formula; case; method; remark; C 1s BE (vs. E_F, one-point calibration to experiment) [eV]
bare (010) surface of NiSi (space group Pnma, b < a and b < c); "C atom (in C6H18N3Sn; bonded to 3 H and N; one of 6 alike) of reacted Sn(NMe2)4 (split into C6H18N3Sn (on Ni and Si) and C2H6N (on Si)), adsorbate coverage of 0.44 per nm²"; r2SCAN ΔSCF on r2SCAN+rVV10 geometries; "its lab check passed, but had no case like this; the thin slab distorts; the surface is metastable, as it has a lower form; other products may be lower"; 285.64